Simulation summary

Compound	Space group	System	Theory	Remark	Result
HfO9Sr3Ti2	P4/mmm	-	SevenNet-l3i5 (machine-learned potential)	-	enthalpy of formation -3.20 eV/atom
SiC	P63/mmc	-	GFN1-xTB (tight binding)	-	energy per atom referenced to the P3m1 structure 411.7 meV atom⁻¹
Al4Mo2PtRh	R-3m	12 GPa	DFT (LDA)	doubtful	magnetization M 0.00 μB/atom
Cu2GaInO4	P2/m	-2% [100] uniaxial strain	revPBE+D3(BJ)	-	volume 12.5 Å³/atom
AlCoCuRu	F-43m	-	DFT-PBEsol	-	volume 12.1 Å³/atom
Ge11Si	P3m1	-	revPBE+SOC	doubtful: it includes the strain energy of another functional's geometry	enthalpy of formation 0.03 eV/atom
Ga3N4Y	Pc	cell parameters taken from InGa3N4	DFT-PBE	-	calculated energy gap 1.89 eV
HfMoTi2O8	Cmmm	-	DFT (r2SCAN)	-	magnetization M 0.17 μB/atom